DD-PBE0 on HSE06 geometries predicts that a Rh-for-Zr substitution (Rh(Zr)) in monoclinic zirconia [P2₁/c] (charge 0, spin 1/2, about C1 symmetry, nucleus: Zr with 7 O at 2.07 to 2.27 Å, 3.61 Å from the atom with the most spin) (remark: hardly checked against measurements for such a metal; the isotropic part is numerically unsure by about 3 MHz; the isotropic part lacks core polarization) has an a_iso(⁹¹Zr) of -3.78 MHz.